Computed values

compound  case  functional  remark  result
β-Ga₂O₃(010) slab in vacuum (10 cation layers, bulk space group C2/m)  indexed with a = 12.2 Å, b = 3.0 Å, c = 5.8 Å, coverage of 2 H₂O per 69 Å² on each surface  r²SCAN+rVV10  not checked against measurements; sensitive to the arrangement of H  expansion (+) or contraction (−) of the 1–2 cation layer spacing relative to bulk (numbering starts at the face with the higher vacuum level) 7.6 %; expansion (+) or contraction (−) of the 2–3 cation layer spacing relative to bulk (numbering starts at the face with the higher vacuum level) -3.3 %; expansion (+) or contraction (−) of the 3–4 cation layer spacing relative to bulk (numbering starts at the face with the higher vacuum level) 2.1 %; expansion (+) or contraction (−) of the 4–5 cation layer spacing relative to bulk (numbering starts at the face with the higher vacuum level) -0.9 %; expansion (+) or contraction (−) of the 5–6 cation layer spacing relative to bulk (numbering starts at the face with the higher vacuum level) -0.1 %; expansion (+) or contraction (−) of the 6–7 cation layer spacing relative to bulk (numbering starts at the face with the higher vacuum level) 0.9 %
free-standing θ-Al₂O₃(010) slab (C2/m) with 10 cation layers  indexed with a = 11.8 Å, b = 2.9 Å, c = 5.6 Å, coverage of 3 HF per 64 Å² on each surface  r²SCAN+rVV10  not checked against measurements  percent change in the distance between cation planes 1 and 2 with respect to the bulk (counting inward from each surface and averaging the two) -6.6 %; percent change in the distance between cation planes 2 and 3 with respect to the bulk (counting inward from each surface and averaging the two) 3.3 %; percent change in the distance between cation planes 3 and 4 with respect to the bulk (counting inward from each surface and averaging the two) -1.2 %; percent change in the distance between cation planes 4 and 5 with respect to the bulk (counting inward from each surface and averaging the two) 0.7 %; percent change in the distance between cation planes 5 and 6 with respect to the bulk (counting inward from each surface and averaging the two) -0.5 %
a free-standing (011) film of 8 cation layers cut from polar orthorhombic (Pca21) Hf0.5Zr0.5O2  polar axis c, Hf and Zr in alternate planes, with 1 × (O replaced by NH) on each face per 37 Å² cell  r²SCAN+rVV10  not checked against measurements; it may have no barrier to the lower form; only metastable  relative change in interlayer spacing from the bulk value for cation layers 1 and 2 (layer 1 at the positive face of the polarisation) -21.9 %; relative change in interlayer spacing from the bulk value for cation layers 2 and 3 (layer 1 at the positive face of the polarisation) 11.9 %; relative change in interlayer spacing from the bulk value for cation layers 3 and 4 (layer 1 at the positive face of the polarisation) -2.8 %; relative change in interlayer spacing from the bulk value for cation layers 4 and 5 (layer 1 at the positive face of the polarisation) 12.5 %; relative change in interlayer spacing from the bulk value for cation layers 5 and 6 (layer 1 at the positive face of the polarisation) -12.8 %; relative change in interlayer spacing from the bulk value for cation layers 6 and 7 (layer 1 at the positive face of the polarisation) 8.1 %
slab model of the antipolar orthorhombic Pbca HfO₂ (211) surface (free-standing, 5 cation layers)  indexed with a = 10.0 Å, b = 5.2 Å, c = 5.0 Å, coverage of 3 HF per 89 Å² on each surface  r²SCAN+rVV10  not checked against measurements  percent change in the distance between cation planes 1 and 2 with respect to the bulk (counting inward from each surface and averaging the two) 0.4 %; percent change in the distance between cation planes 2 and 3 with respect to the bulk (counting inward from each surface and averaging the two) 0.1 %